First-principles data

formula & symmetry & method & remark & top optical phonon [cm⁻¹] \\
\hline
Hg₃MgO₄ & Cmcm & MACE-MPA-0 (machine-learned potential) & doubtful: it relaxed to a cell whose proportions differ from the given one's by over 8%; without LO-TO splitting & 506 \\